Task: estimate the r²SCAN result for a neutral Nb vacancy (Vac_{Nb}) (14-fold site) in Ta4Nb3V (P4/mmm, no. 123) (32-atom cell, from the pure elements).
Answer: defect formation energy 3.18 eV